HSE06 hybrid DFT gives a vacancy of Zn in wurtzite ZnO (space group P63mc) (charge 0, spin 1, about Cs symmetry, nucleus: Zn with 4 O at 1.94 to 2.00 Å, 2.0 Å from the atom with the most spin, mean of 2 alike, the higher in isotropic coupling's size of 2 such) a ⁶⁷Zn quadrupolar coupling constant C_Q of 16.7 MHz, an asymmetry parameter of the electric-field-gradient (EFG) tensor of 0.33, a site spin magnetisation (Voronoi-cell integration) of 0.006 electrons, an atomic s spin population ρ_s (PAW sphere) of -0.005 electrons, an atomic p spin population ρ_p (PAW sphere) of -0.006 electrons and an atomic d spin population ρ_d (PAW sphere) of 0.017 electrons.
r2SCAN on HSE06 geometries gives the nitrogen-zinc pair (N_Si–Zn_Si) in Si (silicon) (charge 0, spin 1/2, about Cs symmetry, nucleus: Zn with 3 Si at 2.39 to 2.48 Å and 1 N at 2.40 Å, part of the defect, 2.48 Å from the atom with the most spin) a ⁶⁷Zn quadrupolar coupling constant C_Q of -30.5 MHz and a site spin magnetisation (Voronoi-cell integration) of 0.101 electrons.
DD-PBE0 on HSE06 geometries predicts that an indium–oxygen divacancy (V_In–V_O) in InGaZnO4 (IGZO) (space group P2/m, #10) (Ga and Zn ordered in rows, charge 0, spin 1/2, on the In site with 6 O at a mean 2.19 Å and the O site with 3 In and 1 Zn at a mean 2.12 Å, about Cs symmetry, nucleus: Zn with 5 O at 1.97 to 2.20 Å, 2.02 Å from the atom with the most spin) has a ⁶⁷Zn quadrupolar coupling constant C_Q of -7.58 MHz and a site spin magnetisation (Voronoi-cell integration) of 0.007 electrons.
DD-PBE0 on HSE06 geometries predicts that the zinc-vacancy pair (Zn_In–V_In) in cubic indium oxide (charge -1, spin 1/2, on the In site with 6 O at a mean 2.18 Å and the In site with 6 O at a mean 2.19 Å, about C1 symmetry, nucleus: Zn with 5 O at 2.04 to 2.17 Å, part of the defect, 2.73 Å from the atom with the most spin) has a ⁶⁷Zn quadrupolar coupling constant C_Q of 17.0 MHz and a site spin magnetisation (Voronoi-cell integration) of 0.001 electrons.